Calculated properties

According to DFT-r2SCAN, FeMn₄Ti₅ [#123] (remark: doubtful) has a total magnetic moment per atom of 0.41 μ_B/atom.

According to DFT-PBEsol, a SnNi₂Tb₂(100) slab [#127] (7.2 Å thick film) has a total magnetic moment per atom of 2.42 μ_B/atom.

At the DFT (LDA) level, a MnRbP(101) slab [#129] (14.5 Å thick film) shows a total magnetic moment per atom of 0.66 μ_B/atom.

At the DFT-HSE06 level, a Mn₂PbO₆(11-20) slab [#162] (7.4 Å thick film) (remark: not the ground state) shows a total magnetic moment per atom of 0.44 μ_B/atom.

At the DFT-PBEsol level, IrSr₃O₆ [#12] shows a total magnetic moment per atom of 0.29 μ_B/atom.

At the r²SCAN+rVV10 level, FeCrSb₄ [#10] shows a total magnetic moment per atom of 0.67 μ_B/atom.

According to TASK, a Cr₂As(001) slab [#129] (12.4 Å thick film) has a total magnetic moment per atom of 1.63 μ_B/atom.

At the DFT-HSE06 level, a (101)-cut slab of Fe₈N (approximately 8 Å thick, with Mn on the outermost Fe sites) shows a total magnetic moment per atom of 2.67 μ_B/atom.

According to PBEsol+SOC, AlCuPtMn [#216] has a total magnetic moment per atom of 0.91 μ_B/atom.

At the BLYP level, Co3NiCu2 [Pm] shows a total magnetic moment per atom of 0.93 μ_B/atom.

At the DFT (LDA) level, a nanosheet of NiFeSe₄ [#12] (1 layer thick) shows a total magnetic moment per atom of 0.25 μ_B/atom.

At the DFT-r2SCAN level, ULi₃O₄ [#139] shows a total magnetic moment per atom of 0.12 μ_B/atom.

According to rVV10, a nanosheet of Pt₄VS₃Se₇ [#8] (1 layer thick) has a total magnetic moment per atom of 0.07 μ_B/atom.

According to WC, RhRb₂F₆ [#164] has a total magnetic moment per atom of 0.11 μ_B/atom.

According to DFT-PBEsol, a ZnFe(101) slab [#123] (10.5 Å thick film) has a total magnetic moment per atom of 1.13 μ_B/atom.

According to DFT-HSE06, the (010) surface of CrGa2Sb2 [Ibam] (11.7 Å film) has a total magnetic moment per atom of 0.58 μ_B/atom.

According to DFT-HSE06, the (11-20) facet of KOsF₆ (potassium hexafluoroosmate(V)) [#148] (7.5 Å thick film) has a total magnetic moment per atom of 0.38 μ_B/atom.

At the DFT (LDA) level, NaCrF6 [Fm-3m] shows a total magnetic moment per atom of 0.12 μ_B/atom.

At the DFT-PBEsol level, a (110)-cut slab of CuPd₂Mg (approximately 11 Å thick, with Mn on the outermost Cu sites) shows a total magnetic moment per atom of 0.44 μ_B/atom.

At the r²SCAN+rVV10 level, Co4NiCu2 [R3m] shows a total magnetic moment per atom of 1.14 μ_B/atom.

According to DFT-HSE06, the (001) surface of MnAu5Cu6 [Immm] (5.9 Å film) has a total magnetic moment per atom of 0.37 μ_B/atom.

At the vdW-DF2 level, a Cu₃PtCo₃(11-20) slab [#160] (6.4 Å thick film) shows a total magnetic moment per atom of 0.77 μ_B/atom.

At the HLE17 level, a nanosheet of CrSeI [#59] (1 layer thick) shows a total magnetic moment per atom of 1.00 μ_B/atom.

At the DFT-HSE06 level, a PtFe₃(0001) slab [#166] (3.4 Å thick film) shows a total magnetic moment per atom of 2.45 μ_B/atom.

At the BEEF-vdW level, the (010) surface of NiWO4 [P21/c] (9.3 Å film) shows a total magnetic moment per atom of 0.33 μ_B/atom.

At the DFT-r2SCAN level, a (110)-cut slab of MnInI₃ (approximately 8 Å thick, indexed in the unit cell of the ordered structure) (remark: not the ground state) shows a total magnetic moment per atom of 1.00 μ_B/atom.

At the DFT-PBEsol level, the (10-11) surface of Fe3GaAl [R-3m] (8.3 Å film) shows a total magnetic moment per atom of 1.06 μ_B/atom.

At the BEEF-vdW level, a nanosheet of NiFe₂Te₂ [#72] (1 layer thick) shows a total magnetic moment per atom of 1.19 μ_B/atom.

According to DFT-PBEsol, a triclinic copper tungstate(100) slab [#2] (4.6 Å thick film) (remark: not the ground state) has a total magnetic moment per atom of 0.17 μ_B/atom.

According to DFT-HSE06, the (010) surface of MnFe3Co2 [Cmmm] (6.0 Å film) has a total magnetic moment per atom of 2.65 μ_B/atom.

At the DFT-PBEsol level, a Co₂Fe₃Mn₂(110) slab [#12] (3.8 Å thick film) shows a total magnetic moment per atom of 1.52 μ_B/atom.

According to DFT-PBEsol, a ZnCoSrP(101) slab [#129] (10.6 Å thick film) has a total magnetic moment per atom of 0.00 μ_B/atom.